| compound | system | theory | remark | result |
|---|---|---|---|---|
| reaction Ta((CH3)3CN)(N(CH3)2)3* + H* → Ta((CH3)3CN)(N(CH3)2)2* + HN(CH3)2* on N-terminated ε-TaN(10-11) | - | r²SCAN+rVV10//rev-vdW-DF2 | this method puts whole depositions too far uphill | ΔrE for separately adsorbed species -1.14 eV |
| Si0.5Ge0.5(100)-(2×1) with one H per dimer atom | etch step (*Ge)2(*GeH)SiH + F2(g) → (*Ge)2SiHF + *GeHF (F2 breaking the Si-Ge dimer bond), 1.22 nm² cell, Si site starting with one 1.49 Å bond to H and 2.38, 2.39 and 2.44 Å bonds to Ge | HSE06-D3(BJ)//r²SCAN+rVV10 | not checked against measurements; one random arrangement of the alloy | ΔE_rxn (separated reactants → product) -6.90 eV; reaction energy relative to the separated reactants, at the most favorable site found -7.05 eV |
| amorphous-phase Na2Si2O5 | reaction Na-O + H2O → Na-OH + H-O of one molecule with one Na-O bond, average of 3 typical bonds | r²SCAN on r²SCAN+rVV10 geometries | the same calculation in r2SCAN+rVV10 missed its lab check on reaction energies; a learned potential made the glass; the search is unsure in glasses with a metal; many such bonds gave no path; at some sites the attacked bond doesn't fully break | reaction energy ΔE referenced to the isolated molecule and the bare glass, negative if favorable 0.46 eV |
| hydrogenated amorphous silicon nitride (SiN:H) with 20% H (modelled as Si44N62H26) | reaction Si-H + CH3OH → Si-OCH3 + H2 of one molecule with one Si-H bond, at one 1.49 Å bond picked for a low product, with the attacked Si bonded to 1 H and 3 N, and the leaving H to 1 Si | r²SCAN+rVV10 | this method missed its lab check on reaction energies; the glass is a bond-switching model | E(reacted glass) + E(gas-phase by-product) − E(pristine glass) − E(gas-phase reactant) -1.57 eV |
| CH2CNC(ads) → CH2C(ads) + CN(ads) on mixed-terminated (Co/Si) CoSi(100) | - | rev-vdW-DF2 | not checked against measurements | ΔrE for separately adsorbed species 0.43 eV |
| clean Si(100)-p(2×2) with buckled dimers | reaction PCl3 → PCl* + Cl* + Cl*, lateral cell area: 1.18 nm² | optB88-vdW//r²SCAN+rVV10 | not checked against measurements | energy change of reaction from isolated reactants to adsorbed products -3.74 eV |
| step H2* + O* → OH* + H* on the (110) facet of W | - | rev-vdW-DF2 | not checked against measurements | ΔrE for separately adsorbed species 0.26 eV |
| the reaction CH3CHCH2* → CH3CHCH* + H* on N/Ti-terminated TiN(100) | - | optB88-vdW//rev-vdW-DF2 | not checked against measurements | ΔrE for separately adsorbed species 0.97 eV |
| reaction Mo(Cp)* + H* → Mo* + CpH* on Mo/Si-terminated tetragonal MoSi2(110) | - | rev-vdW-DF2 | this method puts whole depositions too far uphill | ΔrE for separately adsorbed species 1.33 eV |
| reaction of adsorbed cyclo[CCHCH2CHCHCHCHCH] with adsorbed O to adsorbed cyclo[CCCH2CHCHCHCHCH] and OH on Cu(111) | - | rev-vdW-DF2 | not checked against measurements | ΔrE for separately adsorbed species -0.29 eV |
| Rh(CH3NC(CH3)NCH2)(CO)2* → Rh(CO)2* + CH3NC(CH3)NCH2* on the Al/Rh-terminated RhAl(110) surface | - | optB88-vdW//rev-vdW-DF2 | this method puts whole depositions too far uphill | ΔrE for separately adsorbed species -0.69 eV |
| pristine Pt(111) | reaction Mo(NtBu)2(NMe2)2 → C12H29MoN4* + H* (by C-H scission; Mo(NtBu)2(NMe2)2 = bis(tert-butylimido)bis(dimethylamido)molybdenum), lateral cell area: 1.07 nm² | rev-vdW-DF2//r²SCAN+rVV10 | not checked against measurements; its electronic state is in doubt | energy change of reaction from isolated reactants to adsorbed products -3.35 eV |
| the reaction IrF2* + H* → IrF* + HF* on Ir(211) precovered with 3.7 N per nm² | 1.09 nm² cell | r²SCAN+rVV10//rev-vdW-DF2 | this method puts whole depositions too far uphill; an adsorbed state may be short-lived | ΔrE for separately adsorbed species -0.10 eV |
| CH3O(ads) → CH3(ads) + O(ads) on Si-terminated IrSi(011) (axes b < a < c) | - | optB88-vdW//rev-vdW-DF2 | not checked against measurements | ΔrE for separately adsorbed species 0.13 eV |
| SiFCH3* → CH3* + SiF* on Si-terminated Mo3Si(110) | - | rev-vdW-DF2 | not checked against measurements | ΔrE for separately adsorbed species 0.15 eV |
| reaction CHC(O)CHCO* + O* → CC(O)CHCO* + OH* on the Ru(10-11) surface | - | rev-vdW-DF2 | not checked against measurements | ΔrE for separately adsorbed species 0.20 eV |
| Si32P4O74 supercell representing PSG with Si/P = 8 | reaction Si-O + HCl → Si-Cl + H-O of one molecule with one Si-O bond, one representative site, d(Si–O) = 1.61 Å, ∠Si–O–Si = 158°, attacked Si bound to 4 O, leaving O to 2 Si | PBE0-D3(BJ) on r²SCAN+rVV10 geometries | the same calculation in r2SCAN+rVV10 missed its lab check on reaction energies; the glass is a bond-switching model | reaction energy ΔE referenced to the isolated molecule and the bare glass, negative if favorable 0.51 eV |
| the reaction SiHN(C(CH3)(NCH3))(CH3)* → SiN(C(CH3)(NCH3))(CH3)* + H* on Ni/Si-terminated NiSi(111) | - | rev-vdW-DF2 | not checked against measurements; the surface itself rearranges | ΔrE for separately adsorbed species -0.70 eV |
| a-SiO2 (4.1 OH/nm²) | reaction O-H* + RuCp2 → O-Ru(C5H5)* + CpH (RuCp2 = bis(cyclopentadienyl)ruthenium) at a full inhibitor layer of bis(dimethylamino)dimethylsilane (bound by SiMe2(NMe2)2 + H* → SiC4H12N* + C2H7N; 2.1 per nm²), lateral cell area: 1.45 nm² | rev-vdW-DF2//r²SCAN+rVV10 | not checked against measurements; one patch of a glass that a learned potential made; the separated products may be too high; the slab has a lower form | overall reaction energy, separated reactants to separated products 2.31 eV |
| the reaction cyclo[C(CH2CH3)CH2CH2CHCH]* → EtCpH* + H* on Mo(110) | EtCpH: 1-ethylcyclopentadiene | optB88-vdW//rev-vdW-DF2 | not checked against measurements | ΔrE for separately adsorbed species -0.55 eV |
| m-ZrO2(-111) hydroxylated with 4.5 bridging OH nm⁻² | reaction [C4H8O]H* + Ru(EtCp)2 → [C4H8O]Ru(EtCp)* + EtCpH (Ru(EtCp)2 = bis(ethylcyclopentadienyl)ruthenium) at a full inhibitor layer of butanal (bound by butanal + H* → C4H9O*; 3.0 per nm²), less one molecule per cell,, lateral cell area: 1.33 nm² | optB88-vdW//r²SCAN+rVV10 | not checked against measurements; the separated products may be too high | overall reaction energy, separated reactants to separated products 1.61 eV |
| the reaction Mo(NH)(OH)* → MoO(NH)* + H* on Mo/N-terminated β-Mo2N(001) | - | RPBE//rev-vdW-DF2 | this method puts whole depositions too far uphill | ΔrE for separately adsorbed species -0.59 eV |
| reaction Ti(CH3CH(CH3)O)4* + H* → Ti(CH3CH(CH3)O)3* + CH3CH(CH3)OH* on Al-terminated γ-TiAl(110) | - | optB88-vdW//rev-vdW-DF2 | this method puts whole depositions too far uphill | ΔrE for separately adsorbed species 1.58 eV |
| amorphous HfO2 with 6.7 OH per nm² | reaction PhPO3H2 → C6H6O3P* + H* (by O-H scission; PhPO3H2 = phenylphosphonic acid), 1.19 nm² cell | r²SCAN+rVV10 | not checked against measurements; one patch of a glass that a learned potential made | energy change of reaction from isolated reactants to adsorbed products -2.56 eV |
| the reaction Al(iPr-amd)Cl2* → Al(iPr-amd)Cl* + Cl* on Al/Ni-terminated NiAl(110) | iPr-amd: N,N'-diisopropylacetamidinate | RPBE//rev-vdW-DF2 | this method puts whole depositions too far uphill | ΔrE for separately adsorbed species -0.34 eV |
| a-Al2O3 (7.2 OH/nm²) | reaction Mo(MeCp)(CO)2(NO) → Mo(MeCp)(CO)(NO)* + CO (Mo(MeCp)(CO)2(NO) = dicarbonyl(methylcyclopentadienyl)(nitrosyl)molybdenum), lateral cell area: 1.11 nm² | r²SCAN+rVV10 | not checked against measurements; one patch of a glass that a learned potential made; the slab has a lower form | energy change of reaction from isolated reactants to adsorbed products -0.27 eV; overall reaction energy, separated reactants to separated products -0.05 eV; product desorption energy 0.22 eV |
| reaction Co(acac)* + O* → Co* + CH3C(O)2CHC(CH3)O* on Co(0001) | acac: acetylacetonate | optB88-vdW//rev-vdW-DF2 | this method puts whole depositions too far uphill | ΔrE for separately adsorbed species 0.94 eV |
| amorphous MoO3 with 4.1 OH per nm² (a model of molybdenum's native oxide) | reaction O-H* + Mo(NtBu)2(NMe2)2 → O-Mo(NtBu)2(NMe2)* + HNMe2 (Mo(NtBu)2(NMe2)2 = bis(tert-butylimido)bis(dimethylamido)molybdenum), 1.46 nm² cell | HSE06-D3(BJ)//r²SCAN+rVV10 | not checked against measurements; one patch of a glass that a learned potential made | energy change of reaction from isolated reactants to adsorbed products -1.92 eV; overall reaction energy, separated reactants to separated products -1.15 eV; product desorption energy 0.77 eV |
| a-Si3N4 slab terminated by NH2 (4.3 nm⁻²) and NH (4.3 nm⁻²) | reaction N-H* + HfCl4 → N-HfCl3* + HCl at a full inhibitor layer of methanesulfonic acid (bound by MeSO3H + NH2* → CH3SO3* + NH3; 3.4 per nm²), less one molecule per cell,, lateral cell area: 1.16 nm² | r²SCAN+rVV10 | not checked against measurements; its edge-sharing tetrahedra may be unusually reactive; one patch of a glass that a learned potential made; the slab has a lower form | energy change of reaction from isolated reactants to adsorbed products -0.57 eV; overall reaction energy, separated reactants to separated products -0.12 eV |
| clean InN (11-20) | reaction Ga (adatom) + In (top layer) → Ga (top layer) + In (adatom) (an adatom's exchange into the top layer), 1.40 nm² slab cell | rev-vdW-DF2//r²SCAN+rVV10 | not checked against measurements | reaction energy (negative = exothermic) -1.06 eV; ΔE to the best-site product found -1.05 eV |
| Si27C18O45H54 model of organosilicate glass (SiCOH) with a methyl-to-silicon ratio of 2:3 | reaction Si-O + HBr → Si-Br + H-O of one molecule with one Si-O bond, search over bonds of this kind, lowest result | r²SCAN+rVV10 | this method missed its lab check on reaction energies; the glass is a bond-switching model | reaction energy ΔE referenced to the isolated molecule and the bare glass, negative if favorable -0.20 eV |
| hydrogen-terminated Ge(001)-2×1 surface | reaction H* + H* → H2(g) (recombinative desorption) with one atom from each of two neighbouring top atoms that aren't dimerised (GeH-H and GeH-H), 2.56 nm² slab cell | HSE06-D3(BJ)//r²SCAN+rVV10 | not checked against measurements | overall reaction energy, products separated 0.02 eV; energy change of reaction up to the adsorbed products -0.01 eV; E_des of the gaseous product 0.02 eV |